{"compound": "aqueous cleavage of the Si-H bond of Si(OH)-H on an edge of a ten-atom cage cut from silicon and capped with H, as on a (100) face (a cluster model of silicon) by OH⁻", "system": "3 extra explicit H2O, [etchant] = 1 M, associative pathway", "method": "B3LYP-D4/C-PCM", "remark": "this method missed its lab check", "Gibbs energy rise at 25 °C (between the two points that set ωB97M-V's barrier) [kJ/mol]": 74.2}
{"compound": "the aqueous cleavage of the Si-O bond of Si(OCH3)2(CH=CH2)-OCH3 by OH⁻", "system": "3 further explicit waters, etchant at 1 mol/L, associative path", "method": "B3LYP-D4/C-PCM", "remark": "this method missed its lab check", "Gibbs energy rise at 25 °C (between the two points that set ωB97M-V's barrier) [kJ/mol]": 74.1}